Calculated properties

amorphous In-Ga-Zn oxide (In:Ga:Zn = 1:3:2), Ga atom (neighbours O at 1.86, 1.86, 1.89 and 1.98 Å; nearest metal Ga at 2.98 Å; 2.1 Å from the defect) at an O vacancy (charge +1; the missing O was bonded to 1 In and 2 Ga; nearest metals In at 2.1 Å, Ga at 2.1 Å, Ga at 2.8 Å, Ga at 3.2 Å and Ga at 3.3 Å); r2SCAN (remark: a learned potential made the glass; it may ionize in a larger cell; this form is never the stable one in HSE06); spin-up minus spin-down s-electron count in the atomic PAW sphere: 0.010 electrons; p component of the local spin magnetization in the PAW sphere: 0.008 electrons; on-site d spin population (PAW sphere): 0.008 electrons
reaction Al(EtCp)Cl2* → AlCl2* + (EtCp)* on Al/Ni-terminated NiAl(110); rev-vdW-DF2 (remark: this method puts whole depositions too far uphill); reaction energy E_rxn, non-interacting separate adsorbates: 0.05 eV
Ti-covered TiN(100) surface with N/Ti termination (atomic Ti adlayer), surface cell area 1.07 nm²; rev-vdW-DF2 (remark: not checked against measurements); average formation energy per adsorbate at a coverage of 0.9 nm⁻², relative to bulk Ti: 2.10 eV; average formation energy per adsorbate at a coverage of 11.2 nm⁻², relative to bulk Ti: 0.11 eV; average formation energy per adsorbate at a coverage of 14.0 nm⁻², relative to bulk Ti: 0.19 eV
(2×1)-reconstructed Si(100) surface with each dimer capped by one NH2 and one H and all NH2 on the same side of the row, gain peak (mostly the antisymmetric C-H stretch of CH3 bonded to Si) in the infrared difference spectrum (after less before, reacting groups only, field normal to the surface, 20 cm-1 line width) of the step N-H* + SiMe3(NMe2) → N-SiMe3* + HNMe2, cell area 1.2 nm²; r²SCAN+rVV10 (remark: the product may have lower forms); ω_harm: 3093 cm-1